tetragonal Ti3Co2Ag (space group P4/mmm) / PBEsol / density of electronic states g(E) within roughly 0.4 eV on either side of the Fermi level: 1.136 states/eV per atom / spin polarisation in the vicinity of the Fermi level: 13.75 % / highest Γ-point phonon frequency of the simulation cell: 322.2 cm^-1 / largest on-site spin moment: 0.651 μ_B
monoclinic SnPbGe3Si3 (space group Pm) / optB88-vdW / density of electronic states g(E) within roughly 0.4 eV on either side of the Fermi level: 0.109 states/eV per atom
tetragonal MoFe2Si (space group I4/mmm) / optPBE-vdW / density of electronic states g(E) within roughly 0.4 eV on either side of the Fermi level: 0.845 states/eV per atom / spin polarisation in the vicinity of the Fermi level: 68.85 % / largest on-site spin moment: 0.907 μ_B
PdCuZn2 (space group Pmmn) / vdW-DF2 / density of electronic states g(E) within roughly 0.4 eV on either side of the Fermi level: 0.348 states/eV per atom
tetragonal Ti6Mn4FeRu (space group I4/mmm) / LDA / density of electronic states g(E) within roughly 0.4 eV on either side of the Fermi level: 0.961 states/eV per atom / largest on-site spin moment: 0.000 μ_B
monoclinic ordered Pt5In0.5Ga0.5 (space group C2/m) / r2SCAN / density of electronic states g(E) within roughly 0.4 eV on either side of the Fermi level: 0.783 states/eV per atom / highest Γ-point phonon frequency of the simulation cell: 198.5 cm^-1 / formation energy referenced to the Cmmm phases of Pt5In and Pt5Ga: 7.391 meV per atom
Cr3Si-type Nb3Sb / HSEsol / density of electronic states g(E) within roughly 0.4 eV on either side of the Fermi level: 0.432 states/eV per atom
Sc4Ti4SiGe3 (space group I4mm) / r2SCAN+SOC / density of electronic states g(E) within roughly 0.4 eV on either side of the Fermi level: 0.779 states/eV per atom / formation energy referenced to the P4/nmm phases of ScTiSi and ScTiGe: -0.108 meV per atom
orthorhombic MgLaAuZn (space group Imm2) / r2SCAN / density of electronic states g(E) within roughly 0.4 eV on either side of the Fermi level: 0.524 states/eV per atom / highest Γ-point phonon frequency of the simulation cell: 187.6 cm^-1
orthorhombic CaMgSn (space group Pnma) / vdW-DF-cx / density of electronic states g(E) within roughly 0.4 eV on either side of the Fermi level: 0.180 states/eV per atom
orthorhombic Zr2PtRuSi2 (space group Pmn21) / PBEsol / density of electronic states g(E) within roughly 0.4 eV on either side of the Fermi level: 0.567 states/eV per atom / VRH shear modulus G: 105.9 GPa / Hill Young's modulus EH: 270.2 GPa / isotropic Poisson ratio (VRH): 0.276 / polycrystalline longitudinal sound velocity: 6.066 km/s / S-wave velocity of the polycrystalline material: 3.373 km/s
monoclinic BaRaPdO3 (space group C2/c) / GAM / density of electronic states g(E) within roughly 0.4 eV on either side of the Fermi level: 0.343 states/eV per atom
tetragonal Co2CrS4 (space group P-42m) / rVV10 / density of electronic states g(E) within roughly 0.4 eV on either side of the Fermi level: 0.742 states/eV per atom / spin polarisation in the vicinity of the Fermi level: 18.88 % / VRH shear modulus G: 15.48 GPa / Hill Young's modulus EH: 40.72 GPa / elastic tensor component C11: 126.6 GPa / elastic tensor component C12: 15.98 GPa
orthorhombic V6CuAg3 (space group Amm2) / LDA / density of electronic states g(E) within roughly 0.4 eV on either side of the Fermi level: 0.850 states/eV per atom
tetragonal CrRh (space group P4/mmm) / MS-PBEl / density of electronic states g(E) within roughly 0.4 eV on either side of the Fermi level: 0.927 states/eV per atom
orthorhombic ordered Ta0.25Nb0.75VAl (space group Pmm2), -0.5% biaxial strain in the (001) plane / HSE06 / density of electronic states g(E) within roughly 0.4 eV on either side of the Fermi level: 0.577 states/eV per atom / E_strained − E_unstrained: 0.726 meV per atom / mean in-plane stress σ∥ (positive = tensile): -1.694 GPa